Simulation summary

We ran HSE06 hybrid DFT on CeNiGe₃ [No. 42] and found that its total magnetic moment per atom is 0.2 μ_B/atom. We ran HSE06 hybrid DFT on elpasolite Cs2KInF6 [Fm-3m] and found that its computed E_gap is 7.7 eV.